DFT results

Formula & Space group & System & Theory & Remark & Result \\
\hline
Cs2K3NaH4F2 & C2 & +0.5% biaxial strain in the (001) plane & r²SCAN & - & frequency of the lowest Γ-point optical mode (negative values denote imaginary frequencies) -42.01 cm-1; direction-averaged optical dielectric constant 2.472; directionally averaged long-wavelength refractive index 1.572 \\
Cs2NaInBr6 & Fm-3m & - & r2SCAN+D3(BJ)-ATM & - & heat of formation -1.81 eV/atom \\
Sc2SbSe & P4/mmm & - & LDA & - & calculated bandgap 0.00 eV \\
Cd5S2Se2Te & R3m & - & PBEsol & - & elastic stiffness constant C44 12.91 GPa; ν (Hill average) 0.366; longitudinal acoustic velocity (polycrystalline average) 3.641 km s⁻¹; v_t (polycrystal) 1.672 km s⁻¹; Debye temperature from elastic constants 185.1 K \\
CaTiNbIr2 & I-4m2 & - & r²SCAN & - & ρ(300 K) 25.7 μΩ-cm \\
Ta2NbAsN2 & Amm2 & - & TM & - & heat of formation -0.87 eV/atom \\
Hf2ZrTe4SSe & Cm & - & r2SCAN+D3(BJ)-ATM & - & calculated bandgap 0.00 eV \\
La4Al3GaO12 & P-1 & - & SevenNet-0 (machine-learned potential) & doubtful: the cell is unstable against strain in DFT & bulk modulus B 164 GPa \\